Computed values

When the CCHCHCHCHCC/Mo(110) adsorption system is calculated with rev-vdW-DF2, the shortest C–Mo bond length between adsorbate and surface is 2.02 Å and the length of the longest C-C bond within the adsorbed species is 1.46 Å.